Computed values

PBEsol run on ReSTe (I4̄m2), V_Te×, pure-element reservoirs, 24-atom supercell (remark: doubtful: it includes the strain energy of another functional's geometry) finished: defect formation enthalpy ΔH_f = 2.58 eV
r2SCAN run on WMoS₃Te (P3m1), S_Mo×, pure-element reservoirs, 24-atom supercell (remark: doubtful: it includes the strain energy of another functional's geometry) finished: defect formation enthalpy ΔH_f = 6.65 eV
LDA run on NaLiS₂ (P3m1), V_Li× (site 3 of 4), pure-element reservoirs, 48-atom supercell (remark: doubtful: it includes the strain energy of another functional's geometry) finished: defect formation enthalpy ΔH_f = 2.47 eV
revPBE run on SnGe₇ (I4̄2m), Sn_Ge× (site 2 of 3), 32-atom supercell, Sn-rich conditions (remark: doubtful: it includes the strain energy of another functional's geometry) finished: defect formation enthalpy ΔH_f = 0.44 eV
PBEsol run on Pb2SeTe (P1), neutral Pb-on-Se antisite (site 2 of 3), 24-atom cell, from the pure elements (remark: doubtful) finished: defect formation enthalpy ΔH_f = 2.56 eV
PBEsol run on Ta₄As₃P (C2), V_Ta× (site 1 of 3), pure-element reservoirs, 32-atom supercell (remark: doubtful: it includes the strain energy of another functional's geometry) finished: defect formation enthalpy ΔH_f = 3.56 eV
PBE run on Hf2Ti5IrSi8 (Pm), neutral Ti vacancy (site 4 of 5), 32-atom cell, from the pure elements (remark: doubtful: it includes the strain energy of another functional's geometry) finished: defect formation enthalpy ΔH_f = 2.14 eV
LDA run on YPtCd (I4mm), V_Cd×, pure-element reservoirs, 27-atom supercell (remark: doubtful: it includes the strain energy of another functional's geometry) finished: defect formation enthalpy ΔH_f = 0.41 eV